First-principles data

With DFT-r2SCAN, we obtain for Pd3AuIn (space group C2/c) a V/N of 16.3 A^3/atom.